DFT results

formula	symmetry	case	method	remark	result
rock-salt MgO	-	S substituting for O, net spin 1 μB at charge +1 and 0 μB at charge 0	HISS	such values missed their lab check	vertical photoluminescence energy for electron capture at charge +1 5.65 eV; optical ionization energy (vertical) for hole detrapping from charge +1 2.16 eV
alpha-quartz SiO$_2$	P3$_2$21, no. 154	As substituting for Si, charge 0, spin 1/2, about C2 symmetry, nucleus: Si with 4 O at 1.61 to 1.62 Å, 4.73 Å from the atom with the most spin, mean of 2 alike	HSE06	this charge is never the stable one; the isotropic part lacks core polarization	isotropic part of the ²⁹Si hyperfine tensor 0.41 MHz; anisotropic part b of the silicon-29 hyperfine interaction (where A∥ = a + 2b) -0.14 MHz
otherwise H-covered Si(001)-2×1 with rebonded SB steps	-	reaction GeH2(g) → GeH2* (addition to dangling bonds; the Ge atom bridges the two sites) at two neighbouring rebonded atoms at a step's foot (bare Si and bare Si), 4.73 nm² cell	HSE06-D3(BJ)//r²SCAN+rVV10	not checked against measurements; its electronic state is in doubt; one of the step's bonds has already formed	adsorption energy before reaction (negative if bound) -2.24 eV
reaction Me-amd* + HI* → HMe-amd* + I* on Ru(0001)	-	HMe-amd: N,N'-dimethylacetamidine, Me-amd: N,N'-dimethylacetamidinate	rev-vdW-DF2	-	length of the breaking I-H bond in the transition state 1.73 Å; length of the forming N-H bond in the transition state 2.05 Å; magnitude of the TS imaginary frequency with the slab atoms held fixed 192 1/cm; net QTAIM charge on the adsorbate in the transition state -0.56 e; ΔE$_{ZPE}$‡ for the forward reaction -0.04 eV
In-Ga-Zn oxide (amorphous, 1:1:2 metal atomic ratio)	-	In atom (bonded to 6 O at 2.10 to 2.28 Å), defect-free, quenched sample 3	r²SCAN with semicore states	such values missed their lab check, which had only other elements; a learned potential made the glass	¹¹⁵In C_Q 134 MHz
4H-SiC	P63mc	Sb on Si's site next to a vacancy of Si, in the lowest form on its migration path	PBEsol	a rival form or path lies close; the supercell may bias an open shell's anisotropy; not checked against measurements	lowest diagonal component of the elastic dipole tensor in its principal axes, for charge state +1 and a Fermi level at the valence band edge (positive if it swells the crystal) -16.8 eV; second-largest principal value of the elastic dipole tensor P$_{ij}$ at q = +1 with the Fermi level at the valence band edge (positive sign for expansion) -1.3 eV; largest elastic dipole eigenvalue at charge +1, Fermi energy at the valence-band maximum (positive if the lattice expands) 10.7 eV
adsorbate-free Mo(110)	-	surface Mo atom (bonded to 10 Mo, and to 2 C of the adsorbate; 0.1 Å above the adsorbate-free surface's top heavy atom) beside intact adsorbed PhSH, coverage 0.89 per nm²	r²SCAN ΔSCF on r²SCAN+rVV10 geometries	its lab check passed, but had no case like this; at best metastable, as a reacted form is lower	Fermi-referenced Mo 3d5/2 XPS binding energy calibrated to a single measured peak 227.76 eV; Mo 3d5/2 relative binding energy (substrate line set to zero) -0.14 eV; Mo 3d5/2 initial-state shift vs. the substrate line -0.03 eV; screening component of the substrate-referenced molybdenum 3d5/2 binding-energy shift -0.11 eV
CH$_3$C(CH)CH$_3$* dissociation to CH$_3$C(C)CH$_3$* + H* at the (111) surface of nickel	-	-	harmonic transition-state theory on r²SCAN+rVV10//rev-vdW-DF2	the same calculation in rev-vdW-DF2 missed its lab check on barriers	log10 of the forward rate coefficient in s⁻¹ at 200 °C 10.7; log10 of the forward rate coefficient in s⁻¹ at 300 °C 11.2; log10 of the forward rate coefficient in s⁻¹ at 400 °C 11.6; lg(k$_{rev}$/s⁻¹) at 300 °C, site-normalised, unit coverages 7.4
reaction Rh(Cp)* → Rh(cyclo[CCHCHCHCH])* + H* on Rh(111)	-	-	harmonic transition-state theory on optB88-vdW//rev-vdW-DF2	the same calculation in rev-vdW-DF2 missed its lab check on barriers	log10 of the forward rate coefficient in s⁻¹ at 200 °C 1.2; log10 of the forward rate coefficient in s⁻¹ at 300 °C 3.2; log10 of the forward rate coefficient in s⁻¹ at 400 °C 4.7; lg(k$_{rev}$/s⁻¹) at 300 °C, site-normalised, unit coverages 3.9
NiSi	Pnma, no. 62	vacancy-mediated Mo diffusion, on Ni's site, paired with a vacancy of Ni, axes b < a < c	PBEsol on r²SCAN geometries	not checked against measurements; activation energies built on it missed their lab check	migration energy along [010] 2.04 eV; upper bound on the migration barrier for three-dimensional diffusion 2.64 eV; maximum saddle-point energy of the dopant-moving jumps, with the lowest dopant–vacancy pair as zero 1.77 eV
full-Heusler GaNbNi$_2$	-	r2SCAN structure	HSE06	the lattice has imaginary phonons at 295 K in one or more functionals	areal ballistic conductance for transport normal to the (001) plane 0.523 ×10¹⁵ S/m²; areal ballistic conductance for transport normal to the (110) plane 0.548 ×10¹⁵ S/m²; areal ballistic conductance for transport normal to the (111) plane 0.569 ×10¹⁵ S/m²
gas-phase reaction [AlH3]2 → 2 AlH3	-	-	a collision-limit estimate on ωB97M-V//PBE0-D3(BJ)	not checked against measurements	log10 of the upper limit to the high-pressure-limit rate constant (s⁻¹) at 200 °C 1.4; log10 of the upper limit to the high-pressure-limit rate constant (s⁻¹) at 300 °C 4.1; log10 of the upper limit to the high-pressure-limit rate constant (s⁻¹) at 400 °C 5.9